We ran PBEsol on HfN2Ti (space group Pmma, #51) and found that its bulk modulus is 280 GPa. When In2NNi6 (space group Fm-3m, #225) is calculated with LDA, the density of states within about 0.2 eV of the Fermi level is 0.620 states/eV per atom. We ran HSE06 on Fr2Cs6Te3Se (space group Fmm2) and found that its calculated band gap is 2.4 eV. When P2Ru3Ti2 (space group R3m, #160) is calculated with r2SCAN, the lowest optical phonon at the zone centre (negative if imaginary) is 145.9 cm⁻¹. Experiment gives CdAs2 (I4122) a formation enthalpy of -17.5 kJ/mol (tetragonal, 298 K). When cadmium diarsenide (space group I4_122, #98) is calculated with PBEsol, the energy of formation is 0.0 eV per atom. We ran PBEsol on Al2FeRh3 (space group P4/mmm, #123) (-3% [100] uniaxial strain) and found that its lowest optical phonon at the zone centre (negative if imaginary) is 121.1 cm⁻¹. We ran HSE06 on HfMo3N4 (space group Pm-3m, #221) and found that its calculated band gap is 0.0 eV. We ran EV93 on Al5PSb4 (space group I-4, #82) (-1.2% (001) biaxial strain) and found that its calculated band gap is 1.5 eV. We ran r2SCAN on AlIn2S2Se2 (space group C2/m, #12) (remark: without LO-TO splitting) and found that its top optical phonon is 267 cm⁻¹. When InSc2Zr (space group P4/mmm, #123) (-1% (001) biaxial strain) is calculated with mBEEF, the density of states within about 0.2 eV of the Fermi level is 0.877 states/eV per atom, the mean Fermi velocity is 2.993 10⁵ m/s, the energy relative to the unstrained cell is 1.192 meV/atom and the mean in-plane stress, positive in tension is -0.613 GPa. We ran HSE06 on AlSiTe3 (space group P-31m) and found that its calculated band gap is 1.7 eV. When AsLi2Mg2Sb (space group P4mm, #99) is calculated with DD-r2SCANH, the calculated band gap is 1.6 eV. When AlGaGe2Ta8 (space group P422, #89) (+2.4% (001) biaxial strain, out-of-plane dimension fixed) is calculated with r2SCAN+SOC, the density of states within about 0.4 eV of the Fermi level is 0.545 states/eV per atom, the energy relative to the unstrained cell is 27.92 meV/atom and the mean in-plane stress, positive in tension is 10.56 GPa. When K2NiF4-type F4MgRb2 (+1% [100] uniaxial strain) is calculated with AM05, the energy relative to the unstrained cell is 0.215 meV/atom and the uniaxial stress, positive in tension is 0.624 GPa. We ran r2SCAN on CaNiAsN (space group P4/nmm) and found that its resistivity at 300 K is 40 μΩ cm. When AsGeSe (space group Pnna, #52) (-3% (001) biaxial strain) is calculated with r2SCAN+D3(BJ), the lowest optical phonon at the zone centre (negative if imaginary) is 24.11 cm⁻¹. We ran PBEsol on Mn3Ni (space group Pm-3m) (remark: doubtful) and found that its energy of formation is 0.0 eV per atom. When TiAlB4 (space group P6/mmm) (1 + 1 superlattice) is calculated with r2SCAN, the resistivity times mean free path, ρλ (along c) is 9.430 10⁻¹⁶ Ω m². When Ga5P4Sb (space group Imm2, #44) (+1% (100) biaxial strain) is calculated with r2SCAN, the lowest optical phonon at the zone centre (negative if imaginary) is 63.03 cm⁻¹. We ran PET-MAD-S 1.6 (machine-learned potential) on AsBe2Na2Sb (space group P-6m2, #187) ((1,1) superlattice) and found that its elastic Debye temperature is 347.0 K. When HfAu (space group P4/nmm) is calculated with PBEsol, the bulk modulus is 159 GPa. We ran r2SCAN on iron monophosphide (space group Cmcm, #63) and found that its density of states within about 0.2 eV of the Fermi level is 0.576 states/eV per atom and its mean Fermi velocity is 3.587 10⁵ m/s. We ran PBEsol on AsGa5NP3 (space group Imm2, #44) and found that its longitudinal speed of sound in a polycrystal is 5.886 km/s, its transverse speed of sound in a polycrystal is 3.374 km/s and its elastic Debye temperature is 421.8 K. Experiment gives NiAl (Pm-3m) a density of 5.86 g/cm³. We ran r2SCAN on nickel monoaluminide (space group P2_13, #198) and found that its density is 5.931 g/cm³, its mean distance to the nearest neighbour is 2.389 Å, its lattice constant a is 4.578 Å and its mean distance from the Ni site to its 13 nearest neighbours is 2.621 Å. We ran HISS on Cd3Se3Te2Zn2 (space group Cm, #8) and found that its mean electron mass is 0.13 electron masses. When Sc2Ti3N4 (space group P-3m1) is calculated with PBEsol (remark: without LO-TO splitting), the top optical phonon is 612 cm⁻¹. We ran r2SCAN on Hg2Cd2S3Te (space group R3m) and found that its energy of formation is -0.5 eV per atom. When NiCu3In2 (space group P-3m1) (-1.2% biaxial strain in the (10-10) plane) is calculated with BLYP, the density of states within about 0.2 eV of the Fermi level is 0.341 states/eV per atom, the energy relative to the unstrained cell is 1.813 meV/atom and the mean in-plane stress, positive in tension is -0.855 GPa. We ran HSE12s on SeTe7W4 (space group Cm, #8) and found that its calculated band gap is 1.1 eV. We ran PET-MAD-S 1.6 (machine-learned potential) on Hf6Pd4TiZr (space group I4mm, #107) and found that its transverse speed of sound in a polycrystal is 1.699 km/s and its elastic Debye temperature is 213.7 K. We ran HSE06 on Al8CaCdO14 (space group C2, #5) and found that its bulk modulus is 131 GPa. We ran r2SCAN on InSn (space group P6_3/mmc, #194) and found that its energy of formation is 0.1 eV per atom.